Calculations on hydroxylated α-Al2O3(0001) (15.3 bridging OH per nm²) with adsorbed C2F6 (adsorbed without dissociation, 0.73/nm²) with HSE06-D3//r²SCAN+rVV10 (remark: not checked against measurements) yield a ΔE_ads (negative means binding) of -0.23 eV. Calculations on SiCl4 on hydroxylated w-ZnO(0001) with 5.6 bridge-bonded OH per nm² (adsorbed without dissociation, 0.92/nm²) with HSE06-D3//r²SCAN+rVV10 (remark: not checked against measurements; the slab has an unscreened polarization field; at best metastable, as a reacted form is lower in r2SCAN+rVV10; a bond of the surface opens) yield a ΔE_ads (negative means binding) of -2.04 eV. Calculations on (benzene)(1,3-cyclohexadiene)ruthenium adsorbed on Si(100)-(2×1), with one OH and one H on each dimer, and every OH on the same side of the row (adsorbed without dissociation, 0.85/nm²) with rev-vdW-DF2//r²SCAN+rVV10 (remark: not checked against measurements) yield a ΔE_ads (negative means binding) of -0.70 eV. With vdW-DF2, we obtain for Zr(NMe2)4 adsorbed on bare W(110) (adsorbed without dissociation, 0.88/nm²) (remark: the same calculation in r2SCAN+rVV10 missed its lab check; at best metastable, as a reacted form is lower in r2SCAN+rVV10) a ΔE_ads (negative means binding) of -1.97 eV. With r²SCAN+rVV10//rev-vdW-DF2, we obtain for HCOOH(ads) on Cu(111) (remark: the same calculation in rev-vdW-DF2 missed its lab check) a binding energy to the surface (negative if bound) of -0.62 eV and a reaction energy to form it from the gases H2O, CH4 and H2 of 1.63 eV. Calculations on Hf(OiPr)4 adsorbed on amorphous SiO2 with 4.1 Si-CH3 per nm² (coverage 0.34 per nm², intact) with r²SCAN+rVV10 (remark: not checked against measurements; one small patch, and a learned potential made the glass; counts from the monomer, though the vapour can be largely dimers; at best metastable, as a reacted form is lower in r2SCAN+rVV10) yield a ΔE_ads (negative means binding) of -0.95 eV. Calculations on SiH3Br adsorbed on Si-terminated C49-TiSi2(021) (axes a < c < b) with r²SCAN+rVV10//rev-vdW-DF2 (remark: the same calculation in rev-vdW-DF2 missed its lab check; some starts fell apart, so it may be short-lived) yield a binding energy to the surface (negative if bound) of -0.32 eV and a reaction energy to form it from the gases SiH4, HBr and H2 of -1.10 eV. With rev-vdW-DF2, we obtain for MoO2Cl adsorbed on Si-terminated Mo3Si(110) (remark: this method missed its lab check) a binding energy to the surface (negative if bound) of -4.31 eV and a formation energy relative to Mo(s), HCl(g), H2O(g) and H2(g) of -2.53 eV. With ωB97M-V//r²SCAN+rVV10, we obtain for NF3 adsorbed on bare bixbyite Y2O3(111) (coverage 0.52 per nm², intact) (remark: not checked against measurements; at best metastable, as a reacted form is lower in r2SCAN+rVV10) a ΔE_ads (negative means binding) of -0.47 eV. Calculations on W(NtBu)2(NMe2)2 adsorbed on Ru(0001), with a quarter layer of O in hcp hollows (2×2) (adsorbed without dissociation, 0.57/nm²) with vdW-DF2 (remark: not checked against measurements) yield a ΔE_ads (negative means binding) of -1.28 eV. With rev-vdW-DF2, we obtain for Mo(NtBu)2(NMe2)2 adsorbed on bare β-Mo2N(001) (adsorbed without dissociation, 0.69/nm²) (remark: the same calculation in r2SCAN+rVV10 missed its lab check; the surface is metastable, as it has a lower form) a ΔE_ads (negative means binding) of -5.05 eV. With optB88-vdW//rev-vdW-DF2, we obtain for MoOI3 adsorbed on Mo(110) precovered with 8.0 O per nm² (1.12 nm² cell) (remark: the same calculation in rev-vdW-DF2 missed its lab check on clean surfaces; the layer rearranges into a higher form than its reference, and a lower one may exist) a binding energy to the surface (negative if bound) of -4.44 eV. With rev-vdW-DF2, we obtain for the SiF4/NiSi(010) adsorption system, bare substrate, Pnma axes with b < a and b < c (adsorbed without dissociation, 0.89/nm²) (remark: not checked against measurements; the thin slab distorts; the surface is metastable, as it has a lower form; at best metastable, as a reacted form is lower in r2SCAN+rVV10) a ΔE_ads (negative means binding) of -0.20 eV. Calculations on CoCp(CO)2 adsorbed on chlorinated monoclinic HfO2(-111), with 2.3 terminal Cl and 6.9 bridging Cl per nm² (adsorbed without dissociation, 0.76/nm²) with r²SCAN+rVV10 (remark: not checked against measurements) yield a ΔE_ads (negative means binding) of -0.57 eV. With rev-vdW-DF2, we obtain for SiH4 adsorbed on Si-terminated CoSi2(111) precovered with 16.1 Si per nm² (1.12 nm² cell) (remark: this method missed its lab check on clean surfaces) a binding energy to the surface (negative if bound) of -0.19 eV and a change in adsorption energy relative to the clean surface (positive = weaker binding) of 0.02 eV. Calculations on atomic Br adsorbed on Mo/Si-terminated tetragonal MoSi2(110) with optB88-vdW//rev-vdW-DF2 (remark: the same calculation in rev-vdW-DF2 missed its lab check) yield a binding energy to the surface (negative if bound) of -3.31 eV and a formation energy relative to HBr(g) and H2(g) of -1.69 eV.